First-principles data

trigonal VNbCN [P3m1, No. 156]
functional: PET-OMat-S (machine-learned potential)
elastic tensor component C44: 94.33 GPa

monoclinic ScInSi2O7 [C2, No. 5], neutral silicon interstitial (Si_i), 33-atom cell
functional: DFT (LDA)
calculated largest Eg near the Fermi energy: 1.881 eV
calculated HOMO-LUMO gap: 1.881 eV

Zr, (0001)-oriented slab, about 8 Å thick
functional: DFT-PBE
workfunction: 3.4 eV

rhombohedral MgZnSe2 [R-3m, No. 166], bromine at the selenium position (BrSe), 1 in 26
functional: r2SCAN+rVV10
remark: doubtful: it includes the strain energy of another functional's geometry
ΔE_sub: -0.4 eV

trigonal Pt2SSe2Te [P3m1, No. 156]
functional: PBE+D3(BJ)
average volume per atom: 20 Å3/atom

orthorhombic Rb2SnO2(100) surface [P212121, No. 19], 8.8 Å film
functional: HSE06+D3(BJ)
ionization potential (IP): 3.0 eV

AlN, 2D form
functional: PBE+D3
electron affinity χ: 1.9 eV

Al2InGaAs2Sb2 [Pmm2]
functional: PET-MAD-S 1.6 (machine-learned potential)
bulk modulus: 55 GPa

Bi6Te5SSe3, 2D form
functional: DFT-PBE
remark: doubtful
electron affinity χ: 5.0 eV

orthorhombic ScInN2 [Amm2, No. 38], neutral indium monovacancy (VIn) (site 2 of 3), 24-atom cell
functional: DFT-PBE
avg. 1NN radial relaxation around the defect (+ outward, − inward): 0.099 Å
largest displacement of a host atom: 0.181 Å

trigonal Mg2Zn2S3Se [P3m1, No. 156]
functional: SevenNet-l3i5 (machine-learned potential)
average volume per atom: 23 Å3/atom

Mo2GaC MAX phase [P63/mmc, No. 194]
functional: DFT-r2SCAN
near-Fermi-level density of states (DOS, window half-width ≈ 0.4 eV): 0.546 states/eV per atom

NaLiS2 [C2/m], (010) surface, 4.6 Å film
functional: DFT (LDA)
electron affinity χ: 3.5 eV

trigonal In4ScAlN6 [P3m1, No. 156]
functional: DFT-HSE06
calculated electronic band gap: 1.7 eV

hexagonal LiCNS [P63mc, No. 186], lead at the lithium position (PbLi), 1 in 8
functional: DFT-PBEsol
total spin magnetic moment of the cell: 0.999 Bohr magnetons
maximum local spin moment: 0.236 Bohr magnetons

tetragonal SrBaZr2O6 [P4/mmm, No. 123]
functional: r2SCANh
calculated electronic band gap: 4.6 eV

monoclinic TaMoAs2I2 [Cm, No. 8]
functional: rev-vdW-DF2
remark: doubtful: it includes the strain energy of another functional's geometry
formation energy: -0.2 eV/atom

InS [P63/mmc], sheet, 2 layers
functional: DFT (LDA)
electron affinity χ: 5.1 eV

Co2TiSnO6 [R3]
functional: PBE+rVV10L
remark: doubtful: it includes the strain energy of another functional's geometry
formation energy: -1.7 eV/atom

monoclinic WMoSi4 [P2, No. 3], neutral tungsten-on-molybdenum antisite defect (WMo) (site 2 of 3), 36-atom cell, from the pure elements
functional: PET-MAD-S 1.6 (machine-learned potential)
formation energy E_f: 0.6 eV

orthorhombic BaCuO2(001) surface [Cmcm, No. 63], 4.0 Å film
functional: DFT-r2SCAN
calculated electronic band gap: 0.6 eV

tetragonal CoCuAl2 [P4/mmm, No. 123], neutral aluminum-on-copper antisite defect (AlCu), 32-atom cell
functional: DFT-PBEsol
avg. 1NN radial relaxation around the defect (+ outward, − inward): 0.019 Å
largest displacement of a host atom: 0.096 Å

monoclinic Sb4SSe2Te3 [Cm, No. 8], 2D form, 1 layer
functional: PBE+D3(BJ)
remark: doubtful
electron affinity χ: 4.5 eV

ScZnAlO4 [R3m]
functional: SevenNet-0 (machine-learned potential)
GH: 63.33 GPa
modulus of elasticity (Hill average): 168.6 GPa
elastic tensor component C11: 250.7 GPa
elastic tensor component C12: 126.3 GPa
elastic tensor component C13: 117.6 GPa
elastic tensor component C33: 272.9 GPa